With r2SCAN with half a core hole, we obtain for an O atom (neighbours Ga at 1.86 Å (which has 5 O), Zn at 1.94 Å (4 O), In at 2.13 Å (5 O); 2.62 Å from the defect) at an O vacancy (charge 0; the missing O was bonded to 2 Ga and 1 Zn; nearest metals Zn at 1.6 Å, Ga at 1.8 Å, Ga at 1.8 Å, Zn at 3.2 Å and In at 3.4 Å) in amorphous InGaZnO4 (cooled at 270 K/ps) (remark: such values missed their lab check; a learned potential made the glass) a chemical shift of the O K absorption edge onset vs. the same atom with the defect absent of -0.43 eV and an O K-edge XANES centroid shift (same atom, with defect minus without) of -0.28 eV.